Simulation summary

crystal	case	method	remark	result
(110) surface of silicon with every outermost atom terminated by a single hydrogen atom	etch step F2(g) → F (on a further H) + F (on the site's neighbour Si), with the surface's Si-H parted, which frees HF (the first reaction of F2 near the Si-Si chain bond of (*Si)(*SiH)2SiF), cell area 1.25 nm²	HSE06-D3(BJ)//r2SCAN+rVV10	its k-points omit Γ, so the gap may be too wide	calculated energy gap Eg of the thin slab with its surface states prior to the reaction 2.51 eV; slab HOMO energy vs. vacuum before the reaction step -5.70 eV; lowest unoccupied orbital energy of the initial slab on the absolute vacuum scale -3.18 eV; calculated thin-slab energy gap with the products still on the surface, taking surface states into account 2.49 eV
a-SiO2 with Si-CH3 species at an areal density of 4.1 nm⁻²	etch step (*O)3Si(CH3) + H2O(g) → (*O)2Si(CH3)(OH) + *OH (H2O breaking the Si-O back bond), initial coordination shell of the reacting Si: 3 O at 1.62, 1.64 and 1.67 Å plus 1 C at 1.85 Å, scissile bond 1.62 Å, supercell area 1.45 nm²	HSE06-D3(BJ)//r2SCAN+rVV10	one patch of a glass that a learned potential made; one site of one small amorphous model	calculated energy gap Eg of the thin slab with its surface states prior to the reaction 6.96 eV; slab HOMO energy vs. vacuum before the reaction step -7.94 eV; lowest unoccupied orbital energy of the initial slab on the absolute vacuum scale -0.98 eV; calculated transition-state bandgap of the thin slab with surface states 6.88 eV